Calculated properties

Crystal & Space group & Method & Remark & Mixing energy relative to LiMgP and LiMgAs in the F$\bar{4}$3m structure [meV atom⁻¹] \\
\hline
Li2Mg2AsP & P-4m2 & DFT (LDA) & doubtful: it includes the strain energy of another functional's geometry & 2.956 \\